compound; symmetry; case; theory; remark; result
orthorhombic CaPbO3; -; (100)-oriented surface, 5.9 Å thick layer; DFT-LDA; -; calculated direct gap E_g,dir 1.040 eV
Mg3Hg2ZnTe6; P3m1; -; HSE06 hybrid DFT; -; "calculated largest eigenvalue gap in the neighborhood of the Fermi level 1.003 eV; calculated energy gap between occupied and unoccupied states 1.003 eV"
V4Mo5; I4/mmm; (110) surface, 12.9 Å film; GGA-PBEsol; -; workfunction 4.7 eV
CaLa4Au5; P4/mmm; -; HSE06 hybrid DFT; -; DOS near E_F (about ±0.2 eV) 0.593 states/eV per atom
Y4SiGeS2; I-4m2; (100)-oriented surface, 8.5 Å thick layer; optB88-vdW; doubtful: it includes the strain energy of another functional's geometry; E_surf 1.0 J/m2
ScFeGe; P4/nmm; platinum on the iron site (Pt_Fe), sublattice concentration 1/8; PBEsol+DMFT; -; "maximum dynamically screened moment of a d shell in the paramagnetic state 1.155 Bohr magnetons; largest instantaneous d-electron local moment 2.032 Bohr magnetons"
MgCo; Fd-3m; manganese on the cobalt site (Mn_Co) (site 1 of 2), sublattice concentration 1/12; DFT-LDA; doubtful: it includes the strain energy of another functional's geometry; substitution energy -0.2 eV
Na4In4AsP3; P1; -; GGA-PBEsol; doubtful; "mean clamped-ion dielectric constant 10.92; mean long-wavelength refractive index 3.305"
HfMoAs; P31m; gallium on the arsenic site (Ga_As) (9-fold site), sublattice concentration 1/9; PET-MAD-S 1.6 (machine-learned potential); -; substitution energy 1.0 eV
TiRh3; Pm-3m; Mn substituting for Ti, 1 in 8; GGA-PBEsol; -; substitution energy 2.3 eV
Sc4Rh3Cu; P4/mmm; neutral copper vacancy defect (Vac_Cu), supercell size: 32 atoms, reference: pure elements; r2SCAN+SOC; doubtful: it includes the strain energy of another functional's geometry; formation enthalpy 1.2 eV
K4As3PH4; P1; -; HSE06 hybrid DFT; -; calculated bandgap 2.3 eV